[HSE06 with spin-orbit coupling where it matters, over all directions] CaThN2 [R-3m]: CBM effective mass = 0.45 m_e
[r2SCAN+U+rVV10] LiMg3VO5 [Cm]: bulk elastic modulus = 165 GPa
[PBEsol with ACBN0's U's] Cr2UO6 [P-31m]: mean Hubbard parameter U for the p states of the most electronegative anion (ACBN0) = 7.0 eV
[r2SCAN] Ti2GaSi3 [Amm2]: calculated density = 4.75 g/cc, energy relative to competing phases = 10 meV per atom, E_coh per atom = 4.90 eV per atom, D(EF) = 0.32 per eV per atom
[r2SCAN] HfPd6Sn [P4/mmm]: average volume per atom = 15.9 Å3/atom
[r2SCAN+rVV10] Ag2CdSnSeS3 [Cm]: average volume per atom = 24.9 Å3/atom
[r2SCAN+rVV10] CaYBiSe4 [P2/m]: acceptor ionisation energy in the hydrogen-like model = 23.6 meV, effective Bohr radius of a hydrogenic acceptor = 15.9 angstrom, donor level depth EC − ED (hydrogenic model) = 35.4 meV, orbit radius of a donor electron in the hydrogenic model = 10.4 angstrom, static relative permittivity εr screening a point charge = 18.7
[PBEsol] Hf4BN2 [R-3m]: bulk elastic modulus = 200 GPa